Calculated properties

Task: estimate the GGA-PBEsol result for CdZnO2 (space group Cm) (+2.25% shear strain between [010] and [100]).
Answer: strain energy per atom 0.420 meV atom⁻¹ and shear component of the stress tensor 0.500 GPa